1. strontium arsenide(0001) (No. 164), 20.2 Å thick film: HSE06 ionization potential 3.27 eV
2. monoclinic zinc diarsenide(001), 7.8 Å thick film: HSE06 ionization potential 5.03 eV